Computed values

When monoclinic Mg3CrBr8 in No. 12 is calculated with DFT-HSE06, the calculated smallest direct gap is 2.62 eV.
We ran r²SCAN+rVV10 on tetragonal Tl5Te3 in No. 140 and found that its G-modulus is 14.6 GPa, its elastic modulus is 38.0 GPa, its Poisson ratio is 0.30, its mass density is 9.20 g/cm³, its bulk modulus (K) is 32.1 GPa and its universal elastic anisotropy index is 0.72. When it is measured, the density is 9.29 g/cm³ (Cr5B3 type, X-ray density, X-ray diffraction).
When Rb2LiPS4 in P-1 is calculated with r²SCAN+rVV10, the per-atom electron population of the occupied Rb(4p) states is 6.0, the normalized first moment of the occupied Rb 4p projected density of states about the VBM is -10.05 eV, the per-atom electron population of the occupied P(3p) states is 2.8, the per-atom electron population of the occupied S(3p) states is 4.9 and the normalized first moment of the occupied S 3p projected density of states about the VBM is -1.68 eV.
We ran DFT-r2SCAN on tetragonal Hf4IrAu in No. 123 and found that its DOS at E_F is 0.50 per eV per atom.
We ran DFT-r2SCAN on tetragonal Zr2TiZn in No. 123 (remark: metallic, and in good metals electrons carry most of the heat) and found that its B/G ratio is 2.02, its speed of longitudinal sound waves is 5.00 km/s, its transverse sound velocity is 2.73 km/s, its Debye sound velocity v_D is 3.04 km/s, its θ_Debye is 338 K and its minimum phonon thermal conductivity is 0.81 W/mK.
When monoclinic GdWO4I in No. 12 is calculated with DFT-r2SCAN, the net spin moment is 1.00 μB per atom.
We ran r²SCAN+rVV10 on C4O2SCl4 in C2/c and found that its zz component of the S electric-field-gradient tensor in its principal axis system is 1.07 ×10²¹ V/m², its S quadrupolar asymmetry parameter η_Q is 0.79, its modulus of the sulfur nuclear quadrupole coupling e²Qq/h is 1.80 MHz and its highest ν_NQR(S) is 0.990 MHz.
We ran DFT-r2SCAN on Pd15AgSn4 in P4/mmm and found that its DOS at E_F is 0.59 per eV per atom.
When Ta3Al3B in Fd-3m is calculated with DFT-r2SCAN, the optical absorption per unit volume of a small spherical particle in water between 400 and 700 nm is 12 μm²/μm³ and the optical absorption per unit volume of a small spherical particle in water between 700 and 1350 nm is 4.5 μm²/μm³.
When cubic ZrPt2Zn in No. 225 is calculated with DFT-r2SCAN, the C11 is 181 GPa, the C12 is 182 GPa and the C44 is 20.8 GPa.
We ran DFT-r2SCAN on orthorhombic Zr3NiCu2 in No. 65 and found that its modulus of the copper nuclear quadrupole coupling e²Qq/h is 1.45 MHz and its highest ν_NQR(Cu) is 0.731 MHz.
When scheelite-type ErVO4 is calculated with DFT-r2SCAN, the hole effective mass in the ab plane is 2.1 mₑ and the hole mass parallel to the c-axis is 11 mₑ.